Computed values

monoclinic Mg$_{2}$HfTaN$_{4}$ in P2/m, No. 10 was studied in MS-PBEl (remark: doubtful: it includes the strain energy of another functional's geometry), where its formation energy per atom equals -1.2 eV/atom.
Within DFT (r2SCAN), tetragonal Nb$_{5}$Cu in P4/mmm, No. 123 is found to have a phonon resistivity ρ$_{ph}$ perpendicular to c at T = 300 K of 23.35 uOhm cm, a ρ$_{ph}$(300 K) along c of 44.73 uOhm cm, an EPC constant λ of 0.969 and an electron MFP at 300 K of 3.061 nm.
orthorhombic CaInGa$_{2}$ in Cmcm, No. 63 was studied in hybrid DFT (HSE06), where its computed E$_{gap}$ equals 0.0 eV.
rhombohedral MgCd$_{4}$S$_{2}$Se$_{3}$ in R3m, No. 160 was studied in DFT (PBEsol), where its formation energy per atom equals -0.7 eV/atom.
NaTlS5 in Cm was studied in DFT (PBEsol), where its polycrystalline shear modulus in the Voigt-Reuss-Hill approximation equals 9.40 GPa, its E$_{Hill}$ equals 23.83 GPa, its Hill-averaged Poisson ratio equals 0.268, its longitudinal wave speed c$_{L}$ in a polycrystal equals 2.759 km/s and its aggregate shear-wave velocity V$_{S}$ equals 1.554 km/s.
Within PET-MAD-S 1.6 (machine-learned potential), Ta2Pd in Fmmm is found to have a polycrystalline shear modulus in the Voigt-Reuss-Hill approximation of 66.55 GPa, an E$_{Hill}$ of 178.7 GPa, a relative total energy (P4/nmm phase taken as zero) of 16.58 meV atom⁻¹, a Hill-averaged Poisson ratio of 0.342, a longitudinal wave speed c$_{L}$ in a polycrystal of 4.234 km/s and an aggregate shear-wave velocity V$_{S}$ of 2.074 km/s.
trigonal MgCd$_{3}$Te$_{4}$ in P3m1, No. 156 was studied in hybrid DFT (HSE06), where its computed E$_{gap}$ equals 1.8 eV.
tetragonal In$_{5}$Al$_{2}$Sb$_{7}$ in I$\bar{4}$m2, No. 119 was studied in DFT (r2SCAN), where its volume equals 33 Å^3/atom.
monoclinic Li$_{2}$AlGaI$_{8}$ in C2, No. 5 was studied in DFT (r2SCAN) (remark: without LO-TO splitting), where its highest-frequency Γ mode without LO–TO splitting equals 340 cm⁻¹.
Within r²SCAN+D4, monoclinic BaSr$_{5}$SSe$_{3}$Te$_{2}$ in Cm, No. 8 (ε_[100] = -0.8%, uniaxial) is found to have a computed minimum direct band gap of 2.327 eV.
Within WC, SnSi3 in Pmm2 is found to have a computed E$_{gap}$ of 0.0 eV.
RhNiMg2 in P4/mmm was studied in DFT (r2SCAN), where its volume equals 14 Å^3/atom.
LaHf2Ni in P4/mmm was studied in DFT (r2SCAN), where its formation energy per atom equals 0.0 eV/atom.
PbSbTe3 in P21/m was studied in HSE12+SOC, where its density of states within about 0.2 eV of the Fermi energy equals 0.454 states/eV per atom.
Within SevenNet-0 (machine-learned potential), SrPdCu4 in F-43m (remark: without LO-TO splitting) is found to have a highest-frequency Γ mode without LO–TO splitting of 270 cm⁻¹.
cubic TaSn in P2$_{1}$3, No. 198 was studied in hybrid DFT (HSE06), where its volume equals 20 Å^3/atom.
Within DFT (PBEsol), orthorhombic YWO$_{4}$ in Cmmm, No. 65 (biaxially strained by -1% in the (001) plane) is found to have a density of states within about 0.2 eV of the Fermi energy of 0.401 states/eV per atom, a strain energy of 2.111 meV atom⁻¹ and a mean in-plane stress σ$_{∥}$ (positive = tensile) of -2.741 GPa.
Within SevenNet-0 (machine-learned potential), Rb2BiOF5 in I4mm is found to have a formation energy per atom of -2.1 eV/atom.
monoclinic CsBeAs in C2/m, No. 12 was studied in vdW-DF3-opt1, where its formation energy per atom equals -0.5 eV/atom.
tetragonal MgTiGa$_{2}$ in P4/mmm, No. 123 was studied in DFT (PBEsol), where its lowest ω$_{opt}$(Γ) (< 0 if imaginary) equals 145.2 cm⁻¹, its phonon resistivity ρ$_{ph}$ perpendicular to c at T = 300 K equals 10.85 uOhm cm, its ρ$_{ph}$(300 K) along c equals 9.427 uOhm cm, its EPC constant λ equals 0.174 and its electron MFP at 300 K equals 15.02 nm.
tetragonal Sc$_{4}$HfTiIn$_{6}$ in I4/mmm, No. 139 (biaxially strained by +0.75% in the (001) plane) was studied in DFT (PBEsol) (remark: doubtful: two programs disagree under PBEsol), where its density of states within about 0.4 eV of the Fermi energy equals 0.777 states/eV per atom.
Within DFT (r2SCAN), monoclinic Ba$_{4}$Tl$_{3}$InAs$_{4}$ in Cm, No. 8 is found to have a formation energy per atom of -0.9 eV/atom.
Within PBEsol+D4, rhombohedral CsLiH$_{2}$ in R3m, No. 160 (remark: without LO-TO splitting) is found to have a highest-frequency Γ mode without LO–TO splitting of 850 cm⁻¹.
hexagonal SrMgSi$_{4}$ in P6/mmm, No. 191 was studied in DFT (PBEsol), where its ρλ figure of merit for c-axis transport equals 18.50 10⁻¹⁶ Ω m².